{"formula": "ordered Ta₀.₈Nb₀.₂N", "sg": "#187", "case": "Mo-for-Nb substitution (Mo_Nb), 1/4 substitution", "xc": "PBE", "remark": "doubtful: it includes the strain energy of another functional's geometry", "substitution energy [eV]": 1.4}
{"formula": "LiAuO", "sg": "Cmme", "case": "neutral Li vacancy, 24-atom cell", "xc": "r2SCAN+rVV10", "remark": "doubtful", "net spin moment of the cell [μB]": 0.025, "largest spin moment on one atom [μB]": 0.004}